First-principles data

formula & symmetry & method & result \\
\hline
(110) PbGe$_3$ surface & P$\bar{4}$m2 & r²SCAN+rVV10 & surface energy 0.78 J/m2 \\
Ag4Hg3Sn2Se9 & P1 & DFT (r2SCAN) & ε$_∞$ 9.53; wavenumber of the lowest optical phonon at the Γ point 14 1/cm; maximum zone-center phonon frequency with LO-TO splitting 237 1/cm \\
(010) MgBaTe$_2$O$_7$ surface & Ama2 & r²SCAN+rVV10 & electron affinity χ from a semilocal functional 2.22 eV; ionisation potential from a semi-local functional 5.22 eV \\
(001) Rh$_2$BaSi$_9$ surface & C2/c & DFT (r2SCAN) & surface energy 1.23 J/m2 \\